DFT results

Formula & Space group & Theory & Lowest direct band-to-band transition energy minus band gap in DD-r2SCANH [eV] \\
\hline
orthorhombic baria & Cmcm & DD-r²SCANH with spin-orbit coupling & 0.06 \\